{"formula": "Y₂Ir₃Ga", "sg": "P6₃/mmc, hexagonal", "case": "neutral Y-site vacancy, 36-site supercell, all Δμ = 0 relative to the elemental phases", "xc": "DFT (PBEsol)", "E_form [eV]": 3.48}
{"formula": "TiSnPt₂Se₈", "sg": "C2/m, monoclinic", "case": "neutral Se-site vacancy (site 4 of 4), 24-site supercell, all Δμ = 0 relative to the elemental phases", "xc": "DFT (r2SCAN)", "remark": "doubtful: it includes the strain energy of another functional's geometry", "E_form [eV]": 1.22}
{"formula": "HfSnS₄", "sg": "C2/m, monoclinic", "case": "neutral Hf self-interstitial, 36-site supercell, all Δμ = 0 relative to the elemental phases", "xc": "rVV10", "E_form [eV]": -3.93}
{"formula": "Ca₆ZrSe₈", "sg": "Fm3̄m, cubic", "case": "neutral Ca-site vacancy, 30-site supercell, all Δμ = 0 relative to the elemental phases", "xc": "r²SCAN+D3(BJ)", "remark": "doubtful: it includes the strain energy of another functional's geometry", "E_form [eV]": 7.28}
{"formula": "Ca₆GeO₈", "sg": "Fm3̄m, cubic", "case": "neutral O self-interstitial, 30-site supercell, all Δμ = 0 relative to the elemental phases", "xc": "WC", "remark": "doubtful: it includes the strain energy of another functional's geometry", "E_form [eV]": 0.40}
{"formula": "Ni₂Cu₃Al₃", "sg": "P6̄2m, hexagonal", "case": "neutral Al antisite on the Ni site, 24-site supercell, all Δμ = 0 relative to the elemental phases", "xc": "MS-PBEl", "remark": "doubtful: it includes the strain energy of another functional's geometry", "E_form [eV]": 1.70}
{"formula": "Ti₂Te", "sg": "I4/mmm, tetragonal", "case": "neutral Te-site vacancy, in the titanium-rich limit, using a cell of 27 atoms", "xc": "SevenNet-0 (machine-learned potential)", "E_form [eV]": 1.44}
{"formula": "HfNbPtS6", "sg": "P3m1", "case": "neutral Pt-on-S antisite (site 6 of 6), 36-atom cell, from the pure elements", "xc": "r²SCAN+rVV10", "E_form [eV]": 2.43}
{"formula": "LuScTa₂O₈", "sg": "P2, monoclinic", "case": "neutral Ta-site vacancy (site 1 of 2), 24-site supercell, all Δμ = 0 relative to the elemental phases", "xc": "WC", "remark": "doubtful: it includes the strain energy of another functional's geometry", "E_form [eV]": 15.51}
{"formula": "V₃Ru", "sg": "Fm3̄m, cubic", "case": "neutral Ru-site vacancy, in the ruthenium-rich limit, using a cell of 32 atoms", "xc": "DFT (PBEsol)", "E_form [eV]": 4.58}
{"formula": "LaIrRhSnP", "sg": "P4/nmm", "case": "neutral La vacancy, 30-atom cell, from the pure elements", "xc": "hybrid DFT (HSE06)", "remark": "doubtful: it includes the strain energy of another functional's geometry", "E_form [eV]": 5.12}
{"formula": "La₂Pd₄ZnAl₃", "sg": "C222, orthorhombic", "case": "neutral Zn antisite on the Al site (4-fold site), 30-site supercell, all Δμ = 0 relative to the elemental phases", "xc": "r²SCAN+SOC", "remark": "doubtful: it includes the strain energy of another functional's geometry", "E_form [eV]": 0.48}
{"formula": "Ge₂TeS₂", "sg": "Cc, monoclinic", "case": "neutral S antisite on the Te site, 30-site supercell, all Δμ = 0 relative to the elemental phases", "xc": "revTPSS", "remark": "doubtful: it includes the strain energy of another functional's geometry", "E_form [eV]": -0.45}
{"formula": "Ca2RhPd3Ge4", "sg": "P-4m2", "case": "neutral Rh interstitial, 40-atom cell, from the pure elements", "xc": "DFT (r2SCAN)", "E_form [eV]": 1.18}
{"formula": "Ta₂NbSb", "sg": "P4₂/mmc, tetragonal", "case": "neutral Nb-site vacancy, 32-site supercell, all Δμ = 0 relative to the elemental phases", "xc": "vdW-DF3-opt2", "remark": "doubtful: it includes the strain energy of another functional's geometry", "E_form [eV]": 2.67}
{"formula": "TaW₂SnS₈", "case": "neutral S-site vacancy (next to 2 Sn and 1 W) in a sheet, 36-site supercell, all Δμ = 0 relative to the elemental phases", "xc": "DFT (r2SCAN)", "remark": "doubtful: it includes the strain energy of another functional's geometry", "E_form [eV]": 0.68}
{"formula": "InNH₅OF₄", "sg": "P1̄, triclinic", "case": "neutral H-site vacancy (site 3 of 5), 24-site supercell, all Δμ = 0 relative to the elemental phases", "xc": "hybrid DFT (HSE06)", "remark": "doubtful: it includes the strain energy of another functional's geometry", "E_form [eV]": 3.04}
{"formula": "Hf3ZrIn3", "sg": "P63/m", "case": "neutral Zr interstitial, 28-atom cell, from the pure elements", "xc": "r²SCAN+SOC", "remark": "doubtful: it includes the strain energy of another functional's geometry", "E_form [eV]": 4.00}
{"formula": "Zr6AlO", "sg": "R-3", "case": "neutral Al vacancy, 32-atom cell, from the pure elements", "xc": "hybrid DFT (HSE06)", "remark": "doubtful: it includes the strain energy of another functional's geometry", "E_form [eV]": 4.07}
{"formula": "Hg2SSe", "sg": "I-42d", "case": "neutral Hg vacancy, 32-atom cell, from the pure elements", "xc": "AM05", "remark": "doubtful: it includes the strain energy of another functional's geometry", "E_form [eV]": 3.10}
{"formula": "Ta4V3", "sg": "P6/mmm", "case": "neutral V vacancy, 28-atom cell, V-rich", "xc": "DFT (PBEsol)", "E_form [eV]": 2.79}
{"formula": "Mg₁₄AlSn", "sg": "P312, trigonal", "case": "neutral Mg-site vacancy (next to 1 Al, 10 Mg and 1 Sn), 48-site supercell, all Δμ = 0 relative to the elemental phases", "xc": "BEEF-vdW", "remark": "doubtful: it includes the strain energy of another functional's geometry", "E_form [eV]": 0.64}
{"formula": "Ba₉SrCa₂", "sg": "P4/mmm, tetragonal", "case": "neutral Ba antisite on the Ca site, 24-site supercell, all Δμ = 0 relative to the elemental phases", "xc": "DFT (PBEsol)", "E_form [eV]": 0.02}
{"formula": "TaW4N5", "sg": "Cm", "case": "neutral O interstitial, 30-atom cell, from the pure elements", "xc": "DFT (PBEsol)", "E_form [eV]": 3.43}
{"formula": "Cs₂SrSn₂Se₄", "sg": "C2/m, monoclinic", "case": "neutral Se-site vacancy (3-fold site), 27-site supercell, all Δμ = 0 relative to the elemental phases", "xc": "r²SCAN+D3(BJ)-ATM", "E_form [eV]": 2.75}
{"formula": "PdAu7Ag4", "sg": "P-1", "case": "neutral Pd-on-Ag antisite (next to 3 Ag, 8 Au and 1 Pd), 24-atom cell, from the pure elements", "xc": "PET-OMAD-S (machine-learned potential)", "E_form [eV]": -0.13}
{"formula": "CaY₂Cu", "sg": "P4/mmm, tetragonal", "case": "neutral Y self-interstitial, 32-site supercell, all Δμ = 0 relative to the elemental phases", "xc": "DFT (PBEsol)", "E_form [eV]": 1.64}
{"formula": "Mg₄As₃", "sg": "I4̄3d, cubic", "case": "neutral Mg self-interstitial, in the magnesium-rich limit, using a cell of 56 atoms", "xc": "PET-MAD-S 1.6 (machine-learned potential)", "E_form [eV]": 0.41}
{"formula": "V₂AlN", "sg": "P6₃/mmc, hexagonal", "case": "neutral Al-site vacancy, 32-site supercell, all Δμ = 0 relative to the elemental phases", "xc": "DFT (PBEsol)", "E_form [eV]": 2.51}
{"formula": "HfTiAl₂", "sg": "P4/mmm, tetragonal", "case": "neutral Al antisite on the Ti site, 32-site supercell, all Δμ = 0 relative to the elemental phases", "xc": "r²SCAN+SOC", "remark": "doubtful: it includes the strain energy of another functional's geometry", "E_form [eV]": -0.02}
{"formula": "Sn₃Ge₄S₃Te₄", "sg": "Cm, monoclinic", "case": "neutral Ge-site vacancy (site 1 of 4), 42-site supercell, all Δμ = 0 relative to the elemental phases", "xc": "DFT (r2SCAN)", "E_form [eV]": 0.07}
{"formula": "InAuAs₂", "sg": "C2/m, monoclinic", "case": "neutral As-site vacancy, 36-site supercell, all Δμ = 0 relative to the elemental phases", "xc": "hybrid DFT (HSE06)", "remark": "doubtful: it includes the strain energy of another functional's geometry", "E_form [eV]": 1.89}